At the r2SCAN meta-GGA level, vanadium at the Zn position (site 2 of 4) in 8H-ZnS (1 out of 24) shows a lattice constant a of 3.817 Å, a lattice constant c of 24.91 Å and a change in volume per atom of 0.402 %.
At the v2-sregTM level, a neutral Mo-on-Ta antisite (site 1 of 2) in Ta2WMoS8 [P3m1] (48-atom cell) shows a density of states within about 0.4 eV of the Fermi level of 0.305 states/eV per atom.
According to optB88-vdW, the (11-20) facet of rhombohedral CsLiTlBi [R3m] (9.8-Å-thick slab) has a calculated smallest direct gap of 0.463 eV.
According to r2SCAN meta-GGA, a neutral In-on-Cu antisite (In_Cu) in cubic ScCoCuIn [F-43m] (32 atoms/cell) (remark: doubtful) has a net spin moment of the cell of 13.34 μB.
According to SevenNet-0 (machine-learned potential), tetragonal BaCaZn [P4/mmm] has a shear modulus (Hill average) of 8.08 GPa, a Young's modulus (Hill average) of 21.09 GPa, an elastic constant C11 of 31.04 GPa, an elastic constant C12 of 8.60 GPa, an elastic constant C13 of 12.06 GPa and an elastic constant C33 of 35.28 GPa.
According to r2SCAN+D3(BJ), monoclinic ZrSnSSe3 [Pm] has a volume of 25 Å³ per atom.
According to HSE06 hybrid DFT, a neutral Pd-on-Sn antisite (Pd_Sn) in hexagonal ZrPdSn [P6_3/mmc] (36 atoms/cell) has a density of states within about 0.4 eV of the Fermi level of 0.406 states/eV per atom.
At the SevenNet-0 (machine-learned potential) level, the neutral Zr vacancy (V_Zr) (site 2 of 2) in hexagonal Zr4C2SbAs [P-6m2] (32-site supercell, all Δμ = 0 relative to the elemental phases) shows a defect formation energy of 3.8 eV.
At the DFT (PBEsol) level, the (010) surface of In2Al3P4Sb [Cm] (8.2 Å film) shows an ionization potential of 5.4 eV.
At the r2SCAN meta-GGA level, Se substituting for Te (site 2 of 3) in Sc5Te8 [C2/m] (1 in 16) shows a substitution energy of -0.7 eV.
At the DFT (PBEsol) level, a neutral Al vacancy (next to 4 Al, 4 Cu and 4 Pt) in Pt3Cu2Al3 [P4mm] (32-atom cell) shows a density of states within about 0.4 eV of the Fermi level of 0.398 states/eV per atom.
According to HSE06 hybrid DFT, DyPtGa [Pnma] has a net moment of 1.7 μB per atom.